Simulation summary

Q: What does r2SCAN give for B2F4 (space group P21/c)?
A: The E(first peak) − E(first inflection) is 0.4 eV.

Task: estimate the r2SCAN result for stillwellite-type BaBAsO$_{5}$ (element: O, hole: whole).
Answer: E(first peak) − E(first inflection) 0.4 eV

Task: estimate the r2SCAN result for ammonium silicofluoride (space group Fm$\bar{3}$m, no. 225).
Answer: E(first peak) − E(first inflection) 0.6 eV